DFT (PBEsol) run on P-doped Σ3 (112)[1-10] symmetric tilt grain boundary of fcc Cu, 1 solute atom per 0.63 nm² (remark: only its sign in r2SCAN was checked against measurements) finished: solute-induced change in the work of separation per solute atom in the Rice-Wang model, solute staying where cleavage leaves it (negative = embrittling) = -0.50 eV
DFT (PBEsol) run on Mo Σ5 (001) twist GB (bcc) with Mg, 1 solute atom per 0.99 nm² (remark: only its sign in r2SCAN was checked against measurements) finished: solute-induced change in the work of separation per solute atom in the Rice-Wang model, solute staying where cleavage leaves it (negative = embrittling) = -1.42 eV